Calculated properties

According to HSE06, Ir_{V} in a sheet of PdV₂Te₆ (1/6 substitution) (remark: doubtful: the cells may be in different spin or electronic states, so their differences needn't come from the stated change) has a ΔE_sub of -2.89 eV. According to GAM, Ta_{Nb} in palmierite-type Ba₃Nb₂O₈ in R-3m, No. 166 (1/4 substitution) has a ΔE_sub of -0.27 eV.